First-principles data

We ran LDA on BeSe in P4/nmm (under uniaxial strain of -0.5% in the [100] direction) and found that its strain energy Es is 0.207 meV per atom and its σ (uniaxial, tension positive) is -0.669 GPa.